Calculated properties

compound & system & functional & remark & result \\
\hline
pristine TiN(100) & reaction [C11H19O2]* + Ru(EtCp)2 → EtCp* + [C11H19O2]Ru(EtCp)* (Ru(EtCp)2 = bis(ethylcyclopentadienyl)ruthenium) at a full inhibitor layer of 2,2,6,6-tetramethyl-3,5-heptanedione (enol) (bound by Hthd → C11H19O2* + ½ H2; 1.7 per nm²), 10 Pa gas pressure, 1.78 nm² cell & transition-state theory on optB88-vdW//r²SCAN+rVV10 & not checked against measurements; from a constrained structure, not a true saddle; its electronic state is in doubt; the final products' energy is unknown; with estimated vibrations & lg(r$_{net}$ / s⁻¹) per site, competing pathways excluded, T = 150 °C -64.5; lg(r$_{net}$ / s⁻¹) per site, competing pathways excluded, T = 250 °C -52.3; lg(r$_{net}$ / s⁻¹) per site, competing pathways excluded, T = 350 °C -44.1 \\
pristine amorphous HfO$_{2}$ & reaction MoO2Cl2 → MoO2Cl* + Cl* at a full inhibitor layer of aniline (bound by aniline → C6H6N* + H*; 1.7 per nm²), less one molecule per cell,, 10 Pa gas pressure, 1.19 nm² cell & transition-state theory on optB88-vdW//r²SCAN+rVV10 & not checked against measurements; an upper limit; one patch of a glass that a learned potential made; the reference layer relaxed to a lower form; with estimated vibrations & lg(r$_{net}$ / s⁻¹) per site, competing pathways excluded, T = 250 °C 4.2; lg(r$_{net}$ / s⁻¹) per site, competing pathways excluded, T = 400 °C 4.1; lg(r$_{net}$ / s⁻¹) per site, competing pathways excluded, T = 550 °C 2.4 \\
amorphous SiO$_{2}$ with a methylated surface, used as a model of SiOCH, having 2.8 Si-CH$_{3}$ and 1.4 OH per square nanometer & reaction Ru(PhEt)(Et-chd) → Ru(PhEt)* + Et-chd (Ru(PhEt)(Et-chd) = (1-ethyl-1,4-cyclohexadiene)(ethylbenzene)ruthenium) at a full inhibitor layer of (dimethylamino)trimethylsilane (bound by SiMe3(NMe2) + H* → SiC3H9* + C2H7N; 0.7 per nm²), 10 Pa gas pressure, 1.45 nm² cell & transition-state theory on optB88-vdW//r²SCAN+rVV10 & not checked against measurements; crowded by its periodic images; no saddle was found; one patch of a glass that a learned potential made; the products lie above the transition state; the slab may have a lower form; with estimated vibrations & lg(r$_{net}$ / s⁻¹) per site, competing pathways excluded, T = 150 °C -32.4; lg(r$_{net}$ / s⁻¹) per site, competing pathways excluded, T = 250 °C -25.4; lg(r$_{net}$ / s⁻¹) per site, competing pathways excluded, T = 350 °C -20.6 \\
clean (0001) facet of Ru & reaction [C12H28NSi]* + Ru(EtCp)2 → EtCp* + [C12H28NSi]Ru(EtCp)* (Ru(EtCp)2 = bis(ethylcyclopentadienyl)ruthenium) at a full inhibitor layer of (dimethylamino)dimethyl(octyl)silane (bound by SiMe2(nOct)(NMe2) → SiC12H28N* + ½ H2; 1.9 per nm²), 10 Pa gas pressure, 1.57 nm² cell & transition-state theory on rev-vdW-DF2//r²SCAN+rVV10 & not checked against measurements; from a constrained structure, not a true saddle; the final products' energy is unknown; with estimated vibrations & lg(r$_{net}$ / s⁻¹) per site, competing pathways excluded, T = 150 °C -43.2; lg(r$_{net}$ / s⁻¹) per site, competing pathways excluded, T = 250 °C -35.2; lg(r$_{net}$ / s⁻¹) per site, competing pathways excluded, T = 350 °C -29.8 \\
clean (111) facet of Cu & reaction [C7H5O2]* + HfCl4 → Cl* + [C7H5O2]HfCl3* at a full inhibitor layer of benzoic acid (bound by PhCOOH → C7H5O2* + ½ H2; 5.4 per nm²), 10 Pa gas pressure, 1.48 nm² cell & transition-state theory on rev-vdW-DF2//r²SCAN+rVV10 & not checked against measurements; a chelated product may be lower; an inhibitor lifts off the surface, over an unknown barrier; from a constrained structure, not a true saddle; includes a rearrangement of the surface; the top may be a constrained point on the way into the layer; with estimated vibrations & lg(r$_{net}$ / s⁻¹) per site, competing pathways excluded, T = 150 °C -17.8; lg(r$_{net}$ / s⁻¹) per site, competing pathways excluded, T = 250 °C -14.1; lg(r$_{net}$ / s⁻¹) per site, competing pathways excluded, T = 350 °C -11.6 \\
clean (110) facet of W & reaction [C4H9S]* + Mo(NMe2)4 → NMe2* + [C4H9S]Mo(NMe2)3 (Mo(NMe2)4 = tetrakis(dimethylamido)molybdenum) at a full inhibitor layer of butanethiol (bound by BuSH → C4H9S* + ½ H2; 6.1 per nm²), less one molecule per cell,, 10 Pa gas pressure, 1.48 nm² cell & transition-state theory on optB88-vdW//r²SCAN+rVV10 & not checked against measurements; from a constrained structure, not a true saddle; the final products' energy is unknown; the reference layer relaxed to a lower form; with estimated vibrations & lg(r$_{net}$ / s⁻¹) per site, competing pathways excluded, T = 150 °C -66.2; lg(r$_{net}$ / s⁻¹) per site, competing pathways excluded, T = 250 °C -54.7; lg(r$_{net}$ / s⁻¹) per site, competing pathways excluded, T = 350 °C -46.9 \\
amorphous MoO3 with 4.1 OH per nm² (a model of molybdenum's native oxide) & reaction Ru(EtCp)2 → C14H17Ru* + H* (by C-H scission; Ru(EtCp)2 = bis(ethylcyclopentadienyl)ruthenium) at a full inhibitor layer of butanethiol (bound by BuSH + OH* → C4H9S* + H2O; 4.1 per nm²), 1.46 nm² cell, gas at 10 Pa & transition-state theory on r²SCAN+rVV10 & not checked against measurements; a higher saddle may lie on the way; a surface atom is drawn up, over an unknown barrier; from a constrained structure, not a true saddle; its electronic state is in doubt; one patch of a glass that a learned potential made; the product can fall back, so it assumes a further step that takes 1 s; with estimated vibrations & lg(r$_{net}$ / s⁻¹) per site, competing pathways excluded, T = 150 °C -21.3; lg(r$_{net}$ / s⁻¹) per site, competing pathways excluded, T = 250 °C -19.9; lg(r$_{net}$ / s⁻¹) per site, competing pathways excluded, T = 350 °C -18.9 \\
amorphous Si3N4 with 4.3 NH2 and 4.3 NH per nm², carrying the product of N-H* + Ru(dmpd)2 → N-Ru(dmpd)* + Hdmpd & reaction Ru(dmpd)* + H2 → RuH(dmpd)* + H* (with that H on an atom that held the fragment), 10 Pa gas pressure, 1.16 nm² cell & transition-state theory on rev-vdW-DF2//r²SCAN+rVV10 & not checked against measurements; its edge-sharing tetrahedra may be unusually reactive; one patch of a glass that a learned potential made; the precursor's own reaction is doubtful; the product can fall back, so it assumes a further step that takes 1 s; the slab has a lower form & lg(r$_{net}$ / s⁻¹) per site, competing pathways excluded, T = 150 °C -10.0; lg(r$_{net}$ / s⁻¹) per site, competing pathways excluded, T = 250 °C -10.1; lg(r$_{net}$ / s⁻¹) per site, competing pathways excluded, T = 350 °C -10.2; lg(r$_{net}$ / s⁻¹) per site, competing pathways excluded, T = 450 °C -10.3 \\